Computed values

cubic yttria in No. 206, N_O-F_O pair, charge +1, spin 1/2, about C1 symmetry, nucleus: O with 4 Y at 2.26 to 2.30 Å, 2.95 Å from the atom with the most spin by DD-PBE0 on HSE06 geometries => ¹⁷O isotropic hyperfine coupling constant -4.42 MHz, ¹⁷O anisotropic hfi parameter (A∥ − a)/2 -3.62 MHz, ¹⁷O quadrupole coupling constant -0.64 MHz, local spin population from Voronoi analysis 0.020 electrons